Calculated properties

Compound & Case & Method & Remark & Result \\
\hline
bare m-HfO2(001) surface & ordered monolayer of the carboxylic acid C12H24O3 (R-COOH → RCOO* + H*, R = 11-hydroxyundecyl, H* on a surface anion), grafting density 2.53 molecules/nm², 2 per simulation cell & optB88-vdW on rev-vdW-DF2 geometries & not checked against measurements; the surface may rebuild to a lower form; includes a rearrangement of the surface & average reaction energy per adsorbate (uncoated surface and gas as reference, negative = favourable) -3.87 eV \\
clean Al(111) & ordered monolayer of the phosphonic acid C4H11O3P (R-PO(OH)2 → RPO3* + H2, R = butyl), grafting density 4.15 molecules/nm², 2 per simulation cell & BEEF-vdW on rev-vdW-DF2 geometries & not checked against measurements; a thicker slab binds a little more weakly & average reaction energy per adsorbate (uncoated surface and gas as reference, negative = favourable) -3.23 eV \\
bare α-Al2O3(1-102) & ordered monolayer of the phosphonic acid C6H7O3P (R-PO(OH)2 → RPO3H* + H*, R = phenyl, H* on a surface anion), 4.11 molecules per nm², 2 per cell & optB88-vdW on rev-vdW-DF2 geometries & not checked against measurements; protons moved, so the layer isn't quite the equation's product & average reaction energy per adsorbate (uncoated surface and gas as reference, negative = favourable) -4.66 eV \\
bare tetragonal SrTiO3(001), TiO2-ended & ordered monolayer of the thiol C4H10S (R-SH → RS* + H*, R = butyl, H* on a surface anion), grafting density 4.95 molecules/nm², 3 per simulation cell & optB88-vdW on rev-vdW-DF2 geometries & not checked against measurements; protons moved, so the layer isn't quite the equation's product & average reaction energy per adsorbate (uncoated surface and gas as reference, negative = favourable) -1.52 eV \\
clean rutile SnO2 (110) surface & ordered monolayer of the phosphonic acid C11H23O3P (R-PO(OH)2 → RPO3H* + H*, R = undec-10-enyl, H* on a surface anion), grafting density 3.11 molecules/nm², 2 per simulation cell & rev-vdW-DF2 & not checked against measurements; sensitive to the slab's thickness; a proton has passed between the heads, so the equation gives their average form & average reaction energy per adsorbate (uncoated surface and gas as reference, negative = favourable) -4.06 eV; area-normalised energy of reaction between the uncoated substrate and the vapour (negative when exothermic) -12.6 eV/nm² \\
clean AlN(10-10) surface & ordered monolayer of the thiol C12H10S (R-SH → RS* + H*, R = biphenyl-4-yl, H* on a surface anion), grafting density 2.59 molecules/nm², 2 per simulation cell & optB88-vdW on rev-vdW-DF2 geometries & not checked against measurements & average reaction energy per adsorbate (uncoated surface and gas as reference, negative = favourable) -3.98 eV \\
bare Ir(111) & ordered monolayer of the thiol C6H5F9S (R-SH → RS* + ½ H2, R = 1H,1H,2H,2H-perfluorohexyl), 3.14 molecules per nm², 2 per cell & rev-vdW-DF2 & not checked against measurements; a thicker slab probably binds a little more strongly & average reaction energy per adsorbate (uncoated surface and gas as reference, negative = favourable) -2.17 eV; area-normalised energy of reaction between the uncoated substrate and the vapour (negative when exothermic) -6.8 eV/nm² \\
bare rutile TiO2(110) & ordered monolayer of the carboxylic acid C9H18O2 (R-COOH → RCOO* + H*, R = octyl, H* on a surface anion), 5.23 molecules per nm², 2 per cell & rev-vdW-DF2 & not checked against measurements; sensitive to the slab's thickness; not every molecule is bonded to the surface; protons moved, so the layer isn't quite the equation's product & average reaction energy per adsorbate (uncoated surface and gas as reference, negative = favourable) -1.93 eV; area-normalised energy of reaction between the uncoated substrate and the vapour (negative when exothermic) -10.1 eV/nm² \\